Simulation summary

With GFN1-xTB (tight binding), we obtain for Ge5Si (P3m1) (+2% biaxial strain in the (0001) plane, other dimensions held) a lowest optical-branch frequency at the BZ center (negative for an imaginary mode) of 50.78 1/cm.
With r2SCAN, we obtain for tetragonal PbSi2N4 (I-42d, No. 122) a lowest optical-branch frequency at the BZ center (negative for an imaginary mode) of 111.7 1/cm, a relative permittivity εr (electronic contribution, averaged over directions) of 6.628 and a static refractive index n(0) averaged over directions of 2.575.
With PET-MAD-S 1.6 (machine-learned potential), we obtain for rhombohedral TaSiC2 (R3m, No. 160) a lowest optical-branch frequency at the BZ center (negative for an imaginary mode) of 177.6 1/cm.
Calculations on MgS (P63mc) with PBE yield a lowest optical-branch frequency at the BZ center (negative for an imaginary mode) of 45.97 1/cm, a relative permittivity εr (electronic contribution, averaged over directions) of 4.039, a static refractive index n(0) averaged over directions of 2.010 and a ne − no of 0.008. In the lab, MgS (Fm-3m) shows a refractive index of 2.268 (at 589 nm, 298 K). In the lab, MgS (rock-salt, Fm-3m) shows an electronic permittivity of 5.11.
Calculations on SiSn (Pmma) (-2.4% biaxial strain in the (001) plane, other dimensions held) with PBEsol (remark: doubtful) yield a lowest optical-branch frequency at the BZ center (negative for an imaginary mode) of -32.77 1/cm.
With MACE-MPA-0 (machine-learned potential), we obtain for MgZn5Te6 (Cm) a lowest optical-branch frequency at the BZ center (negative for an imaginary mode) of 40.70 1/cm.
Calculations on orthorhombic ZrPtSi (Pnma, No. 62) with PBE yield a lowest optical-branch frequency at the BZ center (negative for an imaginary mode) of 75.26 1/cm.
With SevenNet-l3i5 (machine-learned potential), we obtain for trigonal Fe3AuZn2 (P-3m1, No. 164) a lowest optical-branch frequency at the BZ center (negative for an imaginary mode) of 66.91 1/cm.
Calculations on wurtzite ZnTe (P63mc) with PBE+D3 yield a lowest optical-branch frequency at the BZ center (negative for an imaginary mode) of 38.80 1/cm.
Calculations on tetragonal ScGaO3 (I4/mcm, No. 140) with MACE-MPA-0+D3(BJ) (machine-learned potential) yield a lowest optical-branch frequency at the BZ center (negative for an imaginary mode) of -323.4 1/cm.
Calculations on wurtzite HgS (P6_3mc, No. 186) with PBEsol yield a lowest optical-branch frequency at the BZ center (negative for an imaginary mode) of 24.77 1/cm.
With PET-MAD-S 1.6 (machine-learned potential), we obtain for trigonal Ta2Nb5VN8 (P3m1, No. 156) a lowest optical-branch frequency at the BZ center (negative for an imaginary mode) of 24.72 1/cm.
Calculations on orthorhombic WMo (Cmme, No. 67) (at a pressure of 12 GPa) with PET-OMat-S (machine-learned potential) yield a lowest optical-branch frequency at the BZ center (negative for an imaginary mode) of 106.8 1/cm.
With PBE+D3, we obtain for zinc-blende GaP (F-43m) (+1.6% biaxial strain in the (001) plane) a lowest optical-branch frequency at the BZ center (negative for an imaginary mode) of 351.5 1/cm.
With r2SCAN, we obtain for sulvanite Cu3NbSe4 a lowest optical-branch frequency at the BZ center (negative for an imaginary mode) of 76.53 1/cm and a relative permittivity εr (electronic contribution, averaged over directions) of 6.950.
Calculations on rhombohedral PbGa5P4 (R3m, No. 160) with GFN1-xTB (tight binding) yield a lowest optical-branch frequency at the BZ center (negative for an imaginary mode) of 26.94 1/cm.
Calculations on 3R-MoSSe (R3m) with optB88-vdW yield a lowest optical-branch frequency at the BZ center (negative for an imaginary mode) of 197.7 1/cm.
Calculations on trigonal ZrW5N6 (P-31m, No. 162) with PBE yield a lowest optical-branch frequency at the BZ center (negative for an imaginary mode) of 82.38 1/cm.
Calculations on TaNbP2 (Imm2) (+1% uniaxial strain along [010]) with MACE-MPA-0 (machine-learned potential) yield a lowest optical-branch frequency at the BZ center (negative for an imaginary mode) of 117.9 1/cm.
With SevenNet-0 (machine-learned potential), we obtain for Sc2GaAl2P5 (Imm2) a lowest optical-branch frequency at the BZ center (negative for an imaginary mode) of 46.09 1/cm.
Calculations on hexagonal Hf3Si3N8 (P-6, No. 174) with PET-MAD-S 1.6+D3(BJ) (machine-learned potential) yield a lowest optical-branch frequency at the BZ center (negative for an imaginary mode) of -176.0 1/cm.
Calculations on rhombohedral GeBiSbTe4 (R3m, No. 160) with LDA yield a lowest optical-branch frequency at the BZ center (negative for an imaginary mode) of 41.83 1/cm.
With r2SCAN, we obtain for cubic LaB6 (Pm-3m, No. 221) a lowest optical-branch frequency at the BZ center (negative for an imaginary mode) of 190.9 1/cm.
Calculations on YAlO3 (I4/mcm) with SevenNet-0 (machine-learned potential) yield a lowest optical-branch frequency at the BZ center (negative for an imaginary mode) of -159.1 1/cm.
With rSCAN, we obtain for a sheet of GaSe a lowest optical-branch frequency at the BZ center (negative for an imaginary mode) of 58.10 1/cm.
With PBEsol, we obtain for trigonal HfZr2S6 (P-3m1, No. 164) a lowest optical-branch frequency at the BZ center (negative for an imaginary mode) of 38.85 1/cm.
Calculations on rhombohedral ZnSiN2 (R3m, No. 160) (-1.6% isotropic strain within the (0001) plane) with PBEsol yield a lowest optical-branch frequency at the BZ center (negative for an imaginary mode) of 161.1 1/cm.
With PBE, we obtain for trigonal Pb2SeTe (P3m1, No. 156) a lowest optical-branch frequency at the BZ center (negative for an imaginary mode) of 29.55 1/cm.
Calculations on ScInN2 (R-3m) with MACE-MPA-0 (machine-learned potential) yield a lowest optical-branch frequency at the BZ center (negative for an imaginary mode) of 93.12 1/cm.
With PBEsol, we obtain for MgCoF4 (Cmmm) a lowest optical-branch frequency at the BZ center (negative for an imaginary mode) of 71.49 1/cm.
Calculations on orthorhombic MoMnO4 (Cmmm, No. 65) with SevenNet-0 (machine-learned potential) (remark: doubtful: it relaxed to a cell whose proportions differ from the given one's by over 8%) yield a lowest optical-branch frequency at the BZ center (negative for an imaginary mode) of -89.89 1/cm.
Calculations on CaBe2CS (P3m1) (+3.6% biaxial strain in the (0001) plane) with PBE yield a lowest optical-branch frequency at the BZ center (negative for an imaginary mode) of 163.9 1/cm and a relative permittivity εr (electronic contribution, averaged over directions) of 7.167.